First-principles data

interstitial H near SiO2 on polar Al0.25Ga0.75N faces, 4.8 Å into the Al0.25Ga0.75N from interface 2, the N face, (000-1), of Al0.25Ga0.75N against SiO2, bonded to 1 N at charge +1, bonded to 3 Al at charge -1 by HISS (remark: one site in one model; shallow levels aren't counted) → charge state with minimum formation energy at the Al0.25Ga0.75N VBM 1 e, q(E_F = E_CBM), Al0.25Ga0.75N -1 e
O atom replacing the N of an N dangling bond backed by two Si, near the Si3N4 interface on polar Al0.25Ga0.75N faces, 1.8 Å into the amorphous Si3N4 from interface 2, the N face, (000-1), of Al0.25Ga0.75N against Si3N4 by HSE (remark: one site in one model; shallow levels aren't counted; the defect moves or rebonds away from this site) → charge state with minimum formation energy at the Al0.25Ga0.75N VBM 0.00 e, q(E_F = E_CBM), Al0.25Ga0.75N -2 e